Calculations on a substitutional Nb impurity at the Hf site (Nb_Hf) (next to 2 S, 2 Se and 2 Te) in Hf2S2SeTe in Pm (1 in 8) with r²SCAN+D3(BJ) yield a lattice constant a of 6.369 Å, a lattice constant b of 3.676 Å, a lattice constant c of 6.417 Å, a mean distance from the doped site to its 6 nearest neighbours of 2.664 Å and a change in volume per atom of -1.625 %.
Calculations on V2FePt6 in P-62m with GGA-PBEsol (remark: not the ground state) yield a lattice constant a of 7.357 Å and a lattice constant c of 2.711 Å.